At the HSE level, an As interstitial defect (As_i) in gallium nitride (in the q = +3 charge state) shows a d(As–N) to the closest N atom of 1.80 Å, an As–N stretching force constant for the nearest N atom of 18.8 eV/Å², a d(As–N) for the 2nd closest N atom of 1.97 Å, a bond-stretching force constant between arsenic and its 2nd closest nitrogen atom of 5.7 eV/Å², an As–N distance (3rd nearest N atom) of 2.06 Å and a spring constant for stretching between arsenic and the 3rd closest nitrogen atom of 2.1 eV/Å².